Task: estimate the r²SCAN result for HfFe6P4 in P-6m2.
Answer: theoretical density 8.15 g/cm3, energy relative to competing phases 40 meV per atom, crystal binding energy relative to isolated atoms 4.86 eV atom⁻¹ and total DOS at the Fermi energy 0.18 per eV per atom

Q: What does r2SCAN+U give for monoclinic BeCrF$_6$ in C2?
A: The theoretical density is 2.80 g/cm3.

Q: What does r2SCAN+rVV10 give for W2Be10C7 in P-3m1?
A: The theoretical density is 6.27 g/cm3, the crystal binding energy relative to isolated atoms is 5.93 eV atom⁻¹ and the total DOS at the Fermi energy is 0.097 per eV per atom.

Q: What does r²SCAN give for SrRe2P2 in I4/mmm (no spin)?
A: The theoretical density is 9.08 g/cm3, the crystal binding energy relative to isolated atoms is 5.30 eV atom⁻¹ and the total DOS at the Fermi energy is 0.67 per eV per atom.

Task: estimate the r²SCAN result for tetragonal Cr$_2$VO$_6$ in P4$_2$/mnm.
Answer: theoretical density 4.84 g/cm3, crystal binding energy relative to isolated atoms 5.55 eV atom⁻¹ and total DOS at the Fermi energy 0.156 per eV per atom

Task: estimate the r2SCAN+U+rVV10 result for CoB2O3F2 in R3.
Answer: theoretical density 3.36 g/cm3 and energy relative to competing phases 39 meV per atom

Q: What does r²SCAN give for Lu2Ni11Si6 in R-3m (no spin)?
A: The theoretical density is 8.35 g/cm3, the crystal binding energy relative to isolated atoms is 5.22 eV atom⁻¹ and the total DOS at the Fermi energy is 0.53 per eV per atom.

Task: estimate the r2SCAN+rVV10 result for alpha-trimagnesium dibismuthide.
Answer: theoretical density 5.91 g/cm3, energy relative to competing phases -75 meV per atom and crystal binding energy relative to isolated atoms 2.42 eV atom⁻¹
Measurements on Mg3Bi2 (P-3m1) find a density of 5.945 g/cm³ (298 K).

Q: What does r²SCAN give for hexagonal Na$_2$AuBi in P6$_3$/mmc?
A: The theoretical density is 7.06 g/cm3, the energy relative to competing phases is 43 meV per atom, the crystal binding energy relative to isolated atoms is 2.37 eV atom⁻¹ and the total DOS at the Fermi energy is 0.05 per eV per atom.

Task: estimate the r2SCAN+rVV10 result for orthorhombic KNaP$_3$ in Fmmm.
Answer: theoretical density 2.15 g/cm3, energy relative to competing phases 17 meV per atom and crystal binding energy relative to isolated atoms 3.03 eV atom⁻¹

Q: What does r²SCAN give for orthorhombic Fe$_2$CoPdN in Pmma?
A: The theoretical density is 8.59 g/cm3, the energy relative to competing phases is 36 meV per atom, the crystal binding energy relative to isolated atoms is 4.72 eV atom⁻¹ and the total DOS at the Fermi energy is 0.53 per eV per atom.

Task: estimate the r2SCAN+rVV10 result for orthorhombic Sc$_2$SnF$_8$ in Cmc2$_1$.
Answer: theoretical density 3.31 g/cm3, energy relative to competing phases 30 meV per atom and crystal binding energy relative to isolated atoms 5.47 eV atom⁻¹

Q: What does r2SCAN+rVV10 give for orthorhombic K$_2$HgSe$_2$ in Ibam?
A: The theoretical density is 4.55 g/cm3, the energy relative to competing phases is 6 meV per atom and the crystal binding energy relative to isolated atoms is 2.58 eV atom⁻¹.

Task: estimate the r2SCAN+rVV10 result for hexagonal Ca$_5$Sn$_3$ in P6$_3$/mcm.
Answer: theoretical density 3.63 g/cm3, crystal binding energy relative to isolated atoms 3.41 eV atom⁻¹ and total DOS at the Fermi energy 0.756 per eV per atom

Q: What does r2SCAN+rVV10 give for monoclinic diyttrium tritelluride in P2$_1$/m?
A: The theoretical density is 5.38 g/cm3 and the crystal binding energy relative to isolated atoms is 4.86 eV atom⁻¹.

Q: What does r2SCAN+rVV10 give for monoclinic molybdenum(IV) chloride in C2/m?
A: The theoretical density is 3.44 g/cm3, the energy relative to competing phases is 9 meV per atom, the crystal binding energy relative to isolated atoms is 3.41 eV atom⁻¹ and the total DOS at the Fermi energy is 0.37 per eV per atom.
As measured, MoCl4 (phase not stated) has a density of 3.2 g/cm³ and a cohesive energy of 3.37 eV per atom (heats of formation).